DFT results

At the transition-state theory on optB88-vdW//r²SCAN+rVV10 level, the reaction Ru(tmm)(CO)3 → Ru(tmm)(CO)2* + CO* (Ru(tmm)(CO)3 = tricarbonyl(trimethylenemethane)ruthenium) at a full inhibitor layer of p-toluidine (bound by toluidine → C7H8N* + ½ H2; 5.6 per nm²), less one molecule per cell, on clean (100)-oriented TiN surface (10 Pa gas pressure, 1.78 nm² cell) (remark: not checked against measurements; from a constrained structure, not a true saddle; with estimated vibrations) shows a log10 of the reaction probability at 250 °C of -49.0.

At the transition-state theory on r²SCAN+rVV10 level, (cyclopentadienyl)trimethoxohafnium adsorbed on a full inhibitor layer of butanethiol (bound by BuSH → C4H9S* + ½ H2; 6.1 per nm²), less one molecule per cell, on bare (111) face of copper (10 Pa gas pressure, 1.48 nm² cell) (remark: not checked against measurements; with estimated vibrations) shows a lg θeq for molecular adsorption at 250 °C, with no reactions considered of -7.3.

At the transition-state theory on optB88-vdW//r²SCAN+rVV10 level, HfCl4 adsorbed on a full inhibitor layer of butanethiol (bound by BuSH → C4H9S* + H*; 3.6 per nm²), less one molecule per cell, on bare CoSi2(111), ending in a Si-Co-Si trilayer (1.10 nm² cell) (remark: not checked against measurements; with estimated vibrations) shows a molecular desorption activation energy from the local Arrhenius slope at 250 °C of 0.71 eV, a log10 of the rate constant for non-dissociative desorption in s⁻¹ at 150 °C of 8.0, a log10 of the rate constant for non-dissociative desorption in s⁻¹ at 250 °C of 9.6 and a log10 of the rate constant for non-dissociative desorption in s⁻¹ at 350 °C of 10.7.

According to transition-state theory on ωB97M-V//r²SCAN+rVV10, the reaction Hf(NMe2)4 → Hf(NMe2)3* + NMe2* (Hf(NMe2)4 = tetrakis(dimethylamido)hafnium) at a full inhibitor layer of aniline (bound by aniline + OH* → C6H6N* + H2O; 4.6 per nm²), less one molecule per cell, on hydroxylated monoclinic HfO2(-111) surface with 2.3 terminal and 2.3 bridging OH groups per nm² (10 Pa gas pressure, 1.31 nm² cell) (remark: not checked against measurements; from a constrained structure, not a true saddle; the final products' energy is unknown; with estimated vibrations) has a log10 of the net turnover frequency in s⁻¹ at 150 °C, neglecting competing reactions of -46.6, a log10 of the net turnover frequency in s⁻¹ at 250 °C, neglecting competing reactions of -39.4 and a log10 of the net turnover frequency in s⁻¹ at 350 °C, neglecting competing reactions of -34.5.

At the rev-vdW-DF2//r²SCAN+rVV10 level, bis(tert-butylimido)bis(dimethylamido)molybdenum adsorbed on Si(100)-(2×1), with one H on each dimer atom (2.36 nm² cell) (remark: not checked against measurements) shows an energy of molecular adsorption, with negative values meaning bound of -0.63 eV.

At the transition-state theory on r²SCAN+rVV10 level, the reaction CCTBA → C12H9Co2O6* + H* (by C-H scission; CCTBA = dicobalt hexacarbonyl tert-butylacetylene) at a full inhibitor layer of aniline (bound by aniline → C6H6N* + ½ H2; 1.9 per nm²) on bare (0001) face of ruthenium (10 Pa gas pressure, 1.57 nm² cell) (remark: not checked against measurements; from a constrained structure, not a true saddle; other bonds change too; the inhibitors move aside, over an unknown barrier; the top may be a constrained point on the way into the layer; with estimated vibrations) shows a log10 A (s⁻¹), reaction from the adsorbed state, 250 °C of 9.7 and a log k (base 10, k in s⁻¹) for the surface reaction from the adsorbed state at 250 °C of 9.6.

According to optB88-vdW//r²SCAN+rVV10, the reaction SiH2(NEt2)2 → SiH2(NEt2)* + NEt2* (SiH2(NEt2)2 = bis(diethylamino)silane) at a full inhibitor layer of butanethiol (bound by BuSH → C4H9S* + ½ H2; 6.1 per nm²), less one molecule per cell, on bare (110) face of tungsten (surface cell area 1.48 nm²) (remark: not checked against measurements; the inhibitors move aside, over an unknown barrier; the reference layer relaxed to a lower form; the top may be a constrained point on the way into the layer) has an energy of the transition state with respect to the separated reactants of 2.64 eV and a ΔETS, inhibited minus uninhibited surface, each at its best site of 5.66 eV.

At the rev-vdW-DF2//r²SCAN+rVV10 level, the reaction Hf(NEtMe)4 → Hf(NEtMe)3* + NEtMe* (opening one of the surface's Si-O bonds; Hf(NEtMe)4 = tetrakis(ethylmethylamido)hafnium) on fluorine-functionalized amorphous SiO2 at a coverage of 4.1 F/nm² (surface cell area 1.45 nm²) (remark: not checked against measurements; one patch of a glass that a learned potential made; the slab has a lower form) shows an annealed-surface reaction energy, separated reactants to adsorbed products of -1.58 eV.

According to transition-state theory on r²SCAN+rVV10, the reaction Mo(NtBu)2(NMe2)2 → C12H29MoN4* + H* (by C-H scission; Mo(NtBu)2(NMe2)2 = bis(tert-butylimido)bis(dimethylamido)molybdenum) on disordered RuO2 layer on Ru(0001), with 3.8 OH per nm² (a model of ruthenium's native oxide) (10 Pa gas pressure, 1.57 nm² cell) (remark: this method missed its lab check on sticking probabilities; includes a change of the surface's moments; one patch of a glass that a learned potential made; the product can fall back, so it assumes a further step that takes 1 s; with estimated vibrations) has a log10 of the net turnover frequency in s⁻¹ at 150 °C, neglecting competing reactions of -4.9, a log10 of the net turnover frequency in s⁻¹ at 250 °C, neglecting competing reactions of -4.0, a log10 of the net turnover frequency in s⁻¹ at 350 °C, neglecting competing reactions of -3.4 and a log10 of the net turnover frequency in s⁻¹ at 450 °C, neglecting competing reactions of -3.0.

At the optB88-vdW//r²SCAN+rVV10 level, the reaction Ru(EtCp)(dmpd) → C14H19Ru* + H* (by C-H scission; Ru(EtCp)(dmpd) = (2,4-dimethylpentadienyl)(ethylcyclopentadienyl)ruthenium) on a-WO3 surface (4.1 OH nm⁻²) representing the native oxide of tungsten (surface cell area 1.46 nm²) (remark: not checked against measurements; its electronic state is in doubt; one patch of a glass that a learned potential made) shows an annealed-surface reaction energy, separated reactants to adsorbed products of -0.09 eV.

At the HSE06-D3(BJ)//r²SCAN+rVV10 level, the reaction Si-H* + RuO4 → Si-(RuO4·H)* on Si0.5Ge0.5(100)-(2×1) with the dangling bond of each dimer atom saturated by one H (surface cell area 1.22 nm²) (remark: r2SCAN+rVV10 missed its lab check on barriers; a lower, reacted state exists; its electronic state is in doubt; one random arrangement of the alloy) shows a barrier height measured from the adsorbed state of 0.09 eV.

According to HSE06-D3(BJ)//r²SCAN+rVV10, the reaction Mo(cht)(CO)3 → Mo(cht)(CO)2* + CO (Mo(cht)(CO)3 = tricarbonyl(cycloheptatriene)molybdenum) on wurtzite CoO(0001) with 5.7 bridging OH per nm² (a model of cobalt's native oxide) (1.40 nm² cell) (remark: r2SCAN+rVV10 missed its lab check on barriers; an approximate top, which may be no true saddle; includes a rearrangement of the surface; the adsorbed molecule has a nearly broken bond; the saddle may be that of another motion) has a barrier height measured from the adsorbed state of 1.89 eV.

According to optB88-vdW//r²SCAN+rVV10, the reaction Ru(EtCp)2 → C14H17Ru* + H* (by C-H scission; Ru(EtCp)2 = bis(ethylcyclopentadienyl)ruthenium) at a full inhibitor layer of pyridine (bound by pyridine → C5H4N* + H*; 2.0 per nm²), less one molecule per cell, on model native oxide of Mo: a-MoO3, 4.1 OH nm⁻² (surface cell area 1.46 nm²) (remark: not checked against measurements; an unconfirmed saddle; its electronic state is in doubt; one patch of a glass that a learned potential made) has an energy of the transition state with respect to the separated reactants of 1.14 eV, a barrier height measured from the adsorbed state of 2.32 eV and a ΔETS, inhibited minus uninhibited surface, each at its best site of 1.27 eV.

According to ωB97M-V//r²SCAN+rVV10, Mo(CO)6 adsorbed on a full inhibitor layer of trimethoxy(phenyl)silane (bound by SiPh(OMe)3 + H* → SiC8H11O2* + CH4O; 1.8 per nm²) on amorphous Al2O3 with 7.2 OH/nm² (surface cell area 1.11 nm²) (remark: not checked against measurements; one patch of a glass that a learned potential made; the slab has a lower form) has an energy of molecular adsorption, with negative values meaning bound of -0.72 eV.

According to r²SCAN+rVV10, the reaction N-H* + Mn(EtCp)2 → N-Mn(EtCp)* + EtCpH (Mn(EtCp)2 = bis(ethylcyclopentadienyl)manganese) on non-crystalline Si3N4 with 4.3 surface NH2 and 4.3 surface NH per square nanometer (surface cell area 1.16 nm²) (remark: not checked against measurements; its edge-sharing tetrahedra may be unusually reactive; one patch of a glass that a learned potential made; the slab has a lower form) has a desorption energy of the gaseous by-product of 0.79 eV.

According to rev-vdW-DF2//r²SCAN+rVV10, the reaction MoF6 → MoF4* + F* + F* at a full inhibitor layer of acetic acid (bound by AcOH → C2H3O* + O* + ½ H2; 3.9 per nm²), less one molecule per cell, on bare (110) face of molybdenum (surface cell area 1.54 nm²) (remark: not checked against measurements; from a constrained structure, not a true saddle; other bonds change too) has an energy of the transition state with respect to the separated reactants of -1.48 eV.